Calculated properties

## CsSc4Fe2Te2 (space group P4/mmm)
r²SCAN results
V/N: 27.0 A^3/atom

## TaPd3Pt4 (space group I4/mmm)
r²SCAN results
V/N: 15.3 A^3/atom